{"formula": "Mo3InSe3", "sg": "No. 176", "xc": "DFT (PBEsol)", "computed gap between filled and empty levels [eV]": 0.000}
{"formula": "ordered Ge0.3Si0.7", "sg": "No. 8", "case": "Ge_{i} (q = 0) defect, 30-atom simulation cell", "xc": "DFT (PBE)", "computed gap between filled and empty levels [eV]": 0.000, "computed widest gap near the Fermi level [eV]": 0.233, "measured": "Ge0.3Si0.7 (alloy, amorphous): optical gap 1.55 eV (film, hydrogenated (a-Si1-xGex:H), glow discharge)"}
{"formula": "ScAl3C3", "sg": "No. 194", "case": "Si_{Al} defect (4-fold site), 1 out of 18", "xc": "optB88-vdW", "computed gap between filled and empty levels [eV]": 0.000}
{"formula": "indium gallium zinc oxide", "sg": "No. 160", "case": "P_{O} defect (next to 1 Ga and 3 In), 1 out of 16", "xc": "DFT (PBE)", "computed gap between filled and empty levels [eV]": 0.000}
{"formula": "MgYAuPb", "sg": "No. 119", "case": "with -1% equibiaxial strain applied parallel to (001)", "xc": "DFT (PBE)", "computed gap between filled and empty levels [eV]": 0.000}
{"formula": "In5AlN6", "sg": "No. 156", "case": "S_{N} defect (site 4 of 6), 1 out of 24", "xc": "DFT (PBE)", "computed gap between filled and empty levels [eV]": 0.000}
{"formula": "GaAl2N3", "sg": "No. 156", "case": "Li_{i} (q = 0) defect, 24-atom simulation cell", "xc": "PBE0", "computed gap between filled and empty levels [eV]": 0.000}
{"formula": "In4AlAs2Sb3", "sg": "Cm", "xc": "DFT (PBEsol)", "computed gap between filled and empty levels [eV]": 0.000}
{"formula": "tellurium", "sg": "No. 5", "case": "V_{Te} (q = 0) defect (site 2 of 2), -2% biaxial strain in the (11-20) plane, 24-atom supercell", "xc": "PBE+D3", "remark": "doubtful", "computed gap between filled and empty levels [eV]": 0.000}
{"formula": "ScPdSb", "sg": "No. 44", "case": "Cu_{Pd} defect, (110) biaxial strain ε∥ = +0.75% (ordered-cell indexing), 1 of 8 sublattice sites", "xc": "DFT (PBEsol)", "computed gap between filled and empty levels [eV]": 0.000}
{"formula": "ordered Ta0.5Nb0.5Sb", "sg": "No. 44", "case": "W_{Ta} defect, 20% W substitution", "xc": "DFT (PBEsol)", "computed gap between filled and empty levels [eV]": 0.000}
{"formula": "ordered Sb2Se1.5Te1.5", "sg": "No. 2", "xc": "PBE+D3(BJ)", "computed gap between filled and empty levels [eV]": 0.046}
{"formula": "HgZn7S6Te2", "sg": "P3m1", "case": "neutral S vacancy (site 3 of 6), 48-atom cell", "xc": "DFT (PBEsol)", "computed gap between filled and empty levels [eV]": 0.000, "computed widest gap near the Fermi level [eV]": 0.400}
{"formula": "PbSi3C4", "sg": "No. 156", "case": "Fe_{Si} defect (site 3 of 3), 1 out of 12", "xc": "PBE0", "remark": "doubtful: the moment doesn't fit the electron count, so bands are partly filled on this k-mesh", "computed gap between filled and empty levels [eV]": 0.000, "net spin moment of the cell [μB]": 2.5, "largest spin moment on one atom [μB]": 2.367}
{"formula": "tetragonal platinous sulfide", "case": "P_{S} defect, -0.75% biaxial strain in the (001) plane, 1/16 doping", "xc": "GFN1-xTB (tight binding)", "computed gap between filled and empty levels [eV]": 0.000}
{"formula": "Ga7PAs5Sb", "sg": "No. 8", "case": "P_{As} (q = 0) defect (site 3 of 5), 42-atom simulation cell", "xc": "DFT-LDA", "computed gap between filled and empty levels [eV]": 0.000}
{"formula": "indium monoantimonide", "sg": "No. 156", "case": "Si_{In} defect, 1 out of 18", "xc": "DFT (PBEsol)", "computed gap between filled and empty levels [eV]": 0.000}
{"formula": "HgAlInS2Se2", "sg": "No. 5", "case": "V_{In} (q = 0) defect, 35-atom simulation cell", "xc": "HSE06@PBE", "computed gap between filled and empty levels [eV]": 1.355, "net spin moment of the cell [μB]": 1, "largest spin moment on one atom [μB]": 0.241}
{"formula": "K2MgH4", "sg": "No. 139", "case": "O_{H} defect (2-fold site), biaxial ε∥ = +3.6% on (001), 12.5% O", "xc": "PBE0", "computed gap between filled and empty levels [eV]": 0.000, "net spin moment of the cell [μB]": 1, "largest spin moment on one atom [μB]": 0.133}
{"formula": "BiSb3S2Te4", "sg": "No. 8", "case": "In_{Sb} defect (site 3 of 3), 1 out of 9", "xc": "PBE+D3(BJ)", "computed gap between filled and empty levels [eV]": 0.140}
{"formula": "ordered Ge0.2Si0.8C", "sg": "No. 160", "case": "Si_{C} (q = 0) defect (site 3 of 5), 40-atom simulation cell", "xc": "DFT (PBE)", "computed gap between filled and empty levels [eV]": 0.118}
{"formula": "In3GaAl2As6", "sg": "No. 156", "case": "Ga_{As} (q = 0) defect (site 2 of 6), 36-atom simulation cell", "xc": "r2SCANh", "remark": "doubtful: the moment doesn't fit the electron count, so bands are partly filled on this k-mesh", "computed gap between filled and empty levels [eV]": 0.000, "net spin moment of the cell [μB]": 1, "largest spin moment on one atom [μB]": 0.158}
{"formula": "MgHg2STe2", "sg": "No. 156", "xc": "DFT-LDA", "computed gap between filled and empty levels [eV]": 0.000}
{"formula": "ordered Sn0.0625Si0.4375Ge0.5", "sg": "No. 1", "case": "V_{Si} (q = 0) defect (site 6 of 7), 32-atom simulation cell", "xc": "r2SCAN meta-GGA", "computed gap between filled and empty levels [eV]": 0.000}
{"formula": "ordered In0.75Ga0.25Sb", "sg": "No. 8", "xc": "DFT-LDA", "computed gap between filled and empty levels [eV]": 0.000}
{"formula": "ordered InAs0.5Sb0.5", "sg": "No. 115", "xc": "SCAN", "computed gap between filled and empty levels [eV]": 0.000}
{"formula": "Mg2Pb3SnS6", "sg": "No. 156", "case": "Sb_{S} defect (site 2 of 6), 1 out of 18", "xc": "DFT (PBEsol)", "computed gap between filled and empty levels [eV]": 0.000}
{"formula": "SnGe4Si7", "sg": "No. 8", "case": "P_{Si} defect (site 2 of 7), 14.3% P substitution", "xc": "LAK", "computed gap between filled and empty levels [eV]": 0.000}
{"formula": "Al5PAs4", "sg": "R3m", "case": "neutral As-on-Al antisite (site 3 of 5), 40-atom cell", "xc": "DFT-LDA", "computed gap between filled and empty levels [eV]": 0.032}
{"formula": "GeSi5", "sg": "No. 36", "case": "V_{Si} (q = 0) defect (site 5 of 5), 36-atom simulation cell", "xc": "DFT (PBEsol)", "computed gap between filled and empty levels [eV]": 0.000}
{"formula": "SnGe3Si8", "sg": "No. 156", "case": "V_{Ge} (q = 0) defect (site 3 of 3), 36-atom simulation cell", "xc": "DFT (PBE)", "computed gap between filled and empty levels [eV]": 0.000}
{"formula": "ordered In0.75Ga0.25N", "sg": "No. 111", "case": "with +0.75% equibiaxial strain applied parallel to (001)", "xc": "DFT (PBE)", "computed gap between filled and empty levels [eV]": 0.027}